Density: calculated and measured

CsCl-type TlI (Pm-3m): calculated: DFT-PBE 6.99 g/cm³; DFT-PBEsol 7.81 g/cm³; PBE0 7.13 g/cm³ | measured: 7.45 g/cm³ (red cubic); 7.37 g/cm³ (high-temperature cubic, powder, 293 K, X-ray density, X-ray diffraction)
BiXeF9 (P-1): calculated: r²SCAN+rVV10 5.16 g/cm³ | measured: 4.69 g/cm³ (single crystal, calculated from X-ray cell, X-ray diffraction)
ScVTe2O8 (P21/c): calculated: r²SCAN+rVV10 4.87 g/cm³; hybrid DFT (HSE06) 4.16 g/cm³ | measured: 4.742 g/cm³ (calculated from unit cell)
NH4NO3 (P-421m): calculated: r²SCAN+rVV10 1.82 g/cm³ | measured: 1.666 g/cm³ (tetragonal, stable 84 to 125 C)
tetragonal Ni3P: calculated: DFT (r2SCAN) 8.08 g/cm³; DFT-PBE 7.82 g/cm³ | measured: 7.7 g/cm³ (Fe3P type, 298 K); 7.9 g/cm³ (pycnometry); 7.66 g/cm³ (X-ray)
alpha-Al2S3 (P61): calculated: DFT (r2SCAN) 2.28 g/cm³; DFT-PBE 2.272 g/cm³; HSEsol 2.35 g/cm³ | measured: 2.32 g/cm³ (single crystal); 2.37 g/cm³
LuB6 (Pm-3m): calculated: DFT (r2SCAN) 5.915 g/cm³; DFT-PBEsol 5.958 g/cm³ | measured: 5.74 g/cm³ (X-ray); 5.701 g/cm³ (X-ray density); 5.76 g/cm³ (cubic, CsCl type)
CdI2-type YbI2: calculated: DFT-PBE 5.12 g/cm³; HSE06+D3 5.728 g/cm³; DFT (r2SCAN) 5.66 g/cm³ | measured: 5.8 g/cm³ (hexagonal)
scheelite-type NH4IO4: calculated: HSE06+D3 3.12 g/cm³; r²SCAN+D4 3.14 g/cm³ | measured: 3.06 g/cm³
YP (Fm-3m): calculated: DFT-PBEsol 4.527 g/cm³ | measured: 4.32 g/cm³ (X-ray); 4.388 g/cm³ (X-ray)
Mn2V2O7 (C2/m): calculated: DFT (LDA) 4.24 g/cm³; DFT-PBEsol 4.065 g/cm³ | measured: 3.8 g/cm³ (thortveitite type, X-ray); 3.79 g/cm³ (thortveitite type, pycnometry)
Tc2Al3 (P-3m1): calculated: DFT (r2SCAN) 5.58 g/cm³; r²SCAN+rVV10 5.61 g/cm³ | measured: 6.022 g/cm³ (X-ray)